Calculated properties

formula & system & theory & remark & result \\
\hline
β-Si₃N₄ & oxygen–phosphorus defect pair (Oᵢ–P_Si), spin magnetic moments of 0 and 1 μB in charge states +1 and 0, respectively, metastable in charge state +1 & HISS & it has rearranged away from the named sites; the pair isn't bound at some charges; this method missed its lab check & (+1/0) donor level above the valence band 0.81 eV; (+1/0) donor level below the conduction band 5.81 eV \\
normal spinel Al₂MgO₄ & nickel substitutional on aluminum (Ni_Al) & G0W0 from r2SCAN + r2SCAN relaxation energies & less sure for a partly filled d or f shell; the host's gap may be too narrow; not converged with the cell's size; not checked against measurements & (+1/0) donor level above the valence band 2.92 eV \\